Simulation summary

Q: What does DD-PBE0 on HSE06 geometries give for Zn at the Si position in 4H-SiC in P63mc (4H polytype, charge 0, spin 1, on the hexagonal site of Si, about Cs symmetry)?
A: The net spin on all the C atoms is 1.74 electrons, the net spin on all the Si atoms is 0.10 electrons and the net spin on all the Zn atoms is 0.15 electrons.

Q: What does PBEsol on HSE06 geometries give for a single vacancy complexed with a H interstitial defect in cubic diamond (C) (charge -2, spin 1/2, about Cs symmetry)?
A: The net spin on all the C atoms is 0.95 electrons and the net spin on all the H atoms is 0.05 electrons.